Computed values

DFT (r2SCAN) run on Rh2Ga2Ge (#164) finished: unscreened free-carrier plasma energy ħω_p = 5.76 eV, minimum unscreened plasma energy over polarizations = 4.79 eV, lowest plasmon energy = 18.99 eV, solar absorptance at zero transmittance = 44 %, VLT (10 nm film) = 25 %, width of the photon-energy range with hyperbolic dispersion = 0.07 eV
DFT (r2SCAN) run on KLi4Cu3F12 (#204) finished: unscreened free-carrier plasma energy ħω_p = 0.16 eV, lowest plasmon energy = 22.66 eV, threshold photon energy ħω_ib for interband absorption = 3.24 eV, solar absorptance at zero transmittance = 92 %, VLT (10 nm film) = 94 %, average interband contribution to Im(ε) in the 800–2500 nm range = 0.11